Simulation summary

We ran DFT-r2SCAN on the (110) surface of SiGeO4 (I41md) (6.5 Å film) and found that its average nearest-neighbor distance ⟨dNN⟩ is 1.757 Å, its film thickness (nucleus to nucleus) is 6.170 Å and its minimum interatomic distance is 1.695 Å.
When the (100) HfTaSi₄ surface (Pmma) (7.2 Å thick film) is calculated with DFT (LDA), the average nearest-neighbor distance ⟨dNN⟩ is 2.479 Å, the film thickness (nucleus to nucleus) is 5.713 Å and the minimum interatomic distance is 2.342 Å.
When the (100) tetragonal rutile vanadium(IV) oxide surface (11.3 Å thick film) is calculated with DFT-PBEsol, the average nearest-neighbor distance ⟨dNN⟩ is 1.842 Å, the film thickness (nucleus to nucleus) is 11.03 Å and the minimum interatomic distance is 1.743 Å.
When the (100) surface of SiO2 (I41/amd) (3.5 Å film) is calculated with DFT-PBE, the average nearest-neighbor distance ⟨dNN⟩ is 1.693 Å, the film thickness (nucleus to nucleus) is 2.260 Å and the minimum interatomic distance is 1.675 Å.
When the (111) L12 TaCo₃ surface (6.2 Å thick film) is calculated with DFT-PBEsol, the average nearest-neighbor distance ⟨dNN⟩ is 2.487 Å, the film thickness (nucleus to nucleus) is 4.049 Å and the minimum interatomic distance is 2.484 Å.
We ran rev-vdW-DF2 on a sheet of alpha-PbO (P4/nmm) (2 layers) and found that its average nearest-neighbor distance ⟨dNN⟩ is 2.338 Å, its distance between the outermost atomic planes is 7.548 Å and its mean interlayer d-spacing is 5.141 Å.
When the (10-10) surface of TaMoN2 (P-3m1) (5.0 Å film) is calculated with DFT-PBEsol, the average nearest-neighbor distance ⟨dNN⟩ is 2.107 Å, the film thickness (nucleus to nucleus) is 3.749 Å and the minimum interatomic distance is 2.096 Å.
When the (110) L10 CoPt surface (P4/mmm) (11.3 Å thick film) is calculated with DFT-PBEsol, the average nearest-neighbor distance ⟨dNN⟩ is 2.561 Å, the film thickness (nucleus to nucleus) is 9.366 Å and the minimum interatomic distance is 2.527 Å.
We ran rev-vdW-DF2 on a freestanding sheet of RuFeCl₆ (R3) (thickness of 2 layers) (remark: doubtful) and found that its average nearest-neighbor distance ⟨dNN⟩ is 2.353 Å, its distance between the outermost atomic planes is 8.398 Å and its mean interlayer d-spacing is 5.687 Å.
When the (001) surface of platinum (Pt) (9.9 Å thick film) is calculated with DFT-PBE, the average nearest-neighbor distance ⟨dNN⟩ is 2.776 Å, the film thickness (nucleus to nucleus) is 7.810 Å and the minimum interatomic distance is 2.772 Å.
When the (010) Al₃NPSb surface (Cm) (3.6 Å thick film) is calculated with DFT-r2SCAN, the average nearest-neighbor distance ⟨dNN⟩ is 2.024 Å, the film thickness (nucleus to nucleus) is 3.504 Å and the minimum interatomic distance is 1.802 Å.
When VSn₃S₈ (P-3m1) is calculated with PBE+D3(BJ) (remark: doubtful: the cell's symmetry or starting geometry may have kept it from a lower structure), the average nearest-neighbor distance ⟨dNN⟩ is 2.477 Å.
We ran DFT-PBEsol on the (110) MoGeSi surface (I4mm) (4.6 Å thick film) and found that its average nearest-neighbor distance ⟨dNN⟩ is 2.511 Å, its film thickness (nucleus to nucleus) is 2.559 Å and its minimum interatomic distance is 2.461 Å.
We ran DFT-PBE on the (100) TiVO₄ surface (Cmmm) (9.8 Å thick film) and found that its average nearest-neighbor distance ⟨dNN⟩ is 1.868 Å, its film thickness (nucleus to nucleus) is 8.976 Å and its minimum interatomic distance is 1.781 Å.
We ran DFT-PBEsol on the (001) Mg₂Zn surface (C2/m) (14.2 Å thick film) and found that its average nearest-neighbor distance ⟨dNN⟩ is 2.749 Å, its film thickness (nucleus to nucleus) is 12.63 Å and its minimum interatomic distance is 2.586 Å.
When the (001) surface of rutile HfO2 (P42/mnm) (9.6 Å film) is calculated with DFT-PBEsol, the average nearest-neighbor distance ⟨dNN⟩ is 1.967 Å, the film thickness (nucleus to nucleus) is 8.105 Å and the minimum interatomic distance is 1.924 Å.